Computed values

We ran r2SCAN with HSE06 band edges on Ag_Hf in m-hafnium(IV) oxide (atoms exchanged with reservoirs of the pure elements) (remark: not checked against measurements) and found that its defect formation energy with E_F halfway between the VBM and CBM is 11.13 eV and its stable charge state q at midgap E_F is -2 e.
When one Ni atom on a free-standing trigonal-prismatic (1H) MoS2 monolayer lacking one S atom in the upper face and the S atom directly beneath it is calculated with RPBE on r2SCAN+rVV10 geometries (remark: the same calculation in r2SCAN+rVV10 missed its lab check), the E_bind at the most favourable binding site, free-atom reference, positive when bound is 3.36 eV and the energy at the global minimum site vs. adatom on the pristine sheet is -0.72 eV.
When the surface reaction Ta(NH2)I4(ads) → Ta(HI)(NH)I3(ads) on N-terminated ε-TaN(10-11) is calculated with optB88-vdW//rev-vdW-DF2 (remark: the same calculation in rev-vdW-DF2 missed its lab check; the barrier may be far too high, as the path may not begin at the reactant's lowest pose; only an estimate, as no saddle converged; a reactant or product has no intact minimum), the reaction barrier measured from the adsorbed reactant is 3.20 eV.
We ran PBEsol ΔSCF on r2SCAN+rVV10 geometries on a C atom (bonded to 3 H and Pt; C-Pt 2.10 Å) of intact adsorbed Pt(MeCp)Me3 on clean Si(100)-p(2×2) with buckled dimers (θ = 0.85 nm⁻²) (remark: its lab check passed, but had no case like this; partly dissociated, with a bond stretched by over 18%; at best metastable, as a reacted form is lower; a charge-transfer final state, so the main line may lie higher) and found that its C 1s BE (vs. E_vac of the adsorbate-free surface, one-point calibration to experiment) is 288.32 eV.
We ran detailed balance with unit sticking on optB88-vdW//rev-vdW-DF2 on SiF3N(CH3)2 adsorbed on Si-terminated hexagonal MoSi2(10-11) (remark: the same calculation in rev-vdW-DF2 missed its lab check on binding energies) and found that its base-10 logarithm of the desorption rate constant in s⁻¹ at 200 °C is 10.8, its base-10 logarithm of the desorption rate constant in s⁻¹ at 300 °C is 11.8 and its base-10 logarithm of the desorption rate constant in s⁻¹ at 400 °C is 12.5.
We ran DFT-LDA on AlN with dual cation substitution by Mg (8.33%) and Zr (8.33%) in the layered-hexagonal (h-BN-type) phase, layers held planar (cell and ions relaxed to zero stress, single Al40Mg4Zr4N48 SQS cell) (remark: not checked against measurements) and found that its total energy difference with respect to the wurtzite phase is 112.0 meV per formula unit.
We ran r2SCAN+rVV10//rev-vdW-DF2 on the reaction NH3* → NH2* + H* on Ir(111) precovered with 1.9 (MeCp) per nm² (1.61 nm² cell) (remark: not checked against measurements) and found that its reaction energy with each species adsorbed separately is 0.13 eV.
When the reaction CHC(CF)O* → CHC(C)O* + F* on Cu(111) is calculated with optB88-vdW//rev-vdW-DF2 (remark: not checked against measurements), the reaction energy with each species adsorbed separately is 0.03 eV.